Calculated properties

amorphous SiO2 with 4.1 OH/nm², reaction O-H* + HfCp2Cl2 → O-Hf(C5H5)Cl2* + CpH (HfCp2Cl2 = dichlorobis(cyclopentadienyl)hafnium) at a full inhibitor layer of (dimethylamino)trimethylsilane (bound by SiMe3(NMe2) + H* → SiC3H9* + C2H7N; 2.8 per nm²), less one molecule per cell,, 1.45 nm² cell, gas at 10 Pa by transition-state theory on ωB97M-V//r2SCAN+rVV10 (remark: not checked against measurements; one patch of a glass that a learned potential made; the slab has a lower form; with estimated vibrations) -> log10 of the net turnover frequency in s⁻¹ at 150 °C, neglecting competing reactions -17.1, log10 of the net turnover frequency in s⁻¹ at 250 °C, neglecting competing reactions -14.5, log10 of the net turnover frequency in s⁻¹ at 350 °C, neglecting competing reactions -12.6